NiPd5 (space group P4/mmm, no. 123) by PET-OMat-S (machine-learned potential) -> bulk modulus 164 GPa
NbSi4C5 (space group I-4) by HSE06 -> bulk modulus 217 GPa
Ca3NiAl3Si2 (space group P-62m) by MACE-MPA-0 (machine-learned potential) -> bulk modulus 70 GPa
Al5PdY (space group P4/mmm, no. 123) by MACE-MPA-0 (machine-learned potential) -> bulk modulus 91 GPa
Ru2SrGeAs (space group I4mm, no. 107) by PET-OMat-S (machine-learned potential) -> bulk modulus 76 GPa
ZrLaSi3 (space group P6_3/mmc, no. 194) by PBEsol -> bulk modulus 105 GPa
Sr2Mg2HfScAu4 (space group C222) by PBEsol -> bulk modulus 67 GPa
ordered ZrCuGe0.5Si0.5P (space group P-4m2, no. 115) by PBEsol -> bulk modulus 149 GPa
Al4Rh2Ru (space group Cmmm, no. 65) by PBEsol -> bulk modulus 175 GPa
AlScPAs (space group Cc, no. 9) by PBEsol -> bulk modulus 55 GPa
SnAuNi2 (space group Fm-3m, no. 225) by PET-OMAD-S (machine-learned potential) -> bulk modulus 163 GPa
Mg2HgZnTeSe3 (space group Pmm2) by PBEsol -> bulk modulus 49 GPa